Q: What does r²SCAN+rVV10 give for the reaction Al(hfac)* + 2 F* → Al vacancy + AlF2(hfac)(g) at a top Al atom (originally bonded to 2 O and 2 F) on amorphous Al2O3 film surface carrying 7.2 fluorine atoms per nm² (surface area of 1.11 nm² per cell) (remark: not checked against measurements; one patch of a glass that a learned potential made; the surface is metastable, as it has a lower form)?
A: The desorption energy (E_des) of the etch product is 3.01 eV.